Task: estimate the HSE06 result for the neutral point defect O$_{i}$ in RaHfS$_{3}$ (Amm2, orthorhombic) (30-atom simulation cell).
Answer: calculated widest gap near the Fermi level 1.587 eV and calculated gap between filled and empty levels 1.587 eV

Task: estimate the mBJ result for InAl4As3Sb2 (C2).
Answer: calculated widest gap near the Fermi level 1.827 eV and calculated gap between filled and empty levels 1.827 eV